DFT results

| compound | system | functional | remark | result |
|---|---|---|---|---|
| V_OH defect (one H inside an O vacancy) in a-In-Sn-Zn-O with In:Sn:Zn = 4:1:1 | EF = EC, with ½O₂ and ½H₂ as reference states | DD-PBE0 | a learned potential made the glass; not checked against measurements | SD of E_form over sites (charge state +1) 0.42 eV |
| H_i defect in amorphous In-Si-Zn oxide, cation ratio In:Si:Zn = 3:1:2 | Fermi energy at EC, chemical potential set by ½H₂ | DD-PBE0 | a learned potential made the glass; not checked against measurements; some of its traps are shallow in r2SCAN, and may ionise in a larger cell | SD of E_form over sites (charge state -1) 0.45 eV |
| interstitial H in amorphous Sn-Zn oxide (Sn:Zn = 2:1) | Fermi level at the conduction band minimum, against ½H2 | HSE06 (relaxed in HSE06) | a learned potential made the glass; not checked against measurements | SD over sites of the formation energy E_f in the -1 charge state (non-hydride configurations excluded at -1) 0.30 eV |
| interstitial Cl in amorphous InGaZnO4 of low density (4.75 g/cm³) | Fermi level at the conduction band minimum, against ½Cl2 | HSE06 hybrid DFT | a learned potential made the glass; not checked against measurements | SD of E_form over sites (charge state -1) 0.28 eV |
| Cl_i defect in amorphous In-Ga-Zn oxide, cation ratio In:Ga:Zn = 2:1:1 | Fermi energy at EC, chemical potential set by ½Cl₂ | DD-PBE0 | a learned potential made the glass; not checked against measurements | SD of E_form over sites (charge state -1) 0.52 eV |
| single H substituting for one O in amorphous In–Sb oxide of composition In:Sb = 5:1 | EF = EC, with ½O₂ and ½H₂ as reference states | r2SCAN meta-GGA | a learned potential made the glass; not checked against measurements; some of its traps are shallow in r2SCAN, and may ionise in a larger cell | SD of E_form over sites (charge state -1) 0.19 eV |
| hydrogen interstitial (H_i) in amorphous In-Ti oxide with In:Ti = 5:1 | Fermi energy at EC, chemical potential set by ½H₂ | r2SCAN meta-GGA | a learned potential made the glass; not checked against measurements; single trapped electrons weren't searched, and may be lower in hybrids | SD of E_form over sites (charge state +1) 0.27 eV; SD over sites of the formation energy E_f in the -1 charge state (non-hydride configurations excluded at -1) 0.29 eV |
| hydrogen interstitial (H_i) in amorphous In-Al oxide with In:Al = 2:1 | Fermi energy at EC, chemical potential set by ½H₂ | DD-PBE0 | a learned potential made the glass; not checked against measurements; some of its traps are shallow in r2SCAN, and may ionise in a larger cell | SD of E_form over sites (charge state -1) 0.44 eV |
| substitutional chlorine impurity (Cl_O) in an amorphous oxide of In and Ga in the atomic ratio 1:2 | EF = EC, with ½Cl₂ and ½O₂ as reference states | HSE06 hybrid DFT | a learned potential made the glass; not checked against measurements | SD of E_form over sites (charge state +1) 0.64 eV |
| hydrogen interstitial (H_i) in amorphous In-Ge oxide with In:Ge = 5:1 | Fermi energy at EC, chemical potential set by ½H₂ | r2SCAN meta-GGA | a learned potential made the glass; not checked against measurements; some of its traps are shallow in r2SCAN, and may ionise in a larger cell | SD of E_form over sites (charge state -1) 0.37 eV |
| hydrogen interstitial (H_i) in amorphous Sn-Zn oxide with Sn:Zn = 1:1 | Fermi energy at EC, chemical potential set by ½H₂ | HSE06 (relaxed in HSE06) | a learned potential made the glass; not checked against measurements | SD of E_form over sites (charge state +1) 0.17 eV; SD over sites of the formation energy E_f in the -1 charge state (non-hydride configurations excluded at -1) 0.28 eV |
| an O vacancy holding one H in amorphous In-Hf oxide (In:Hf = 5:1) | Fermi level at the conduction band minimum, against ½O2 and ½H2 | HSE06 hybrid DFT | a learned potential made the glass; not checked against measurements; some of its traps are shallow in r2SCAN, and may ionise in a larger cell | SD of E_form over sites (charge state -1) 0.71 eV |
| fluorine interstitial (F_i) in amorphous Ga-Zn oxide with Ga:Zn = 1:1 | Fermi energy at EC, chemical potential set by ½F₂ | r2SCAN meta-GGA | a learned potential made the glass; not checked against measurements | SD of E_form over sites (charge state -1) 0.29 eV |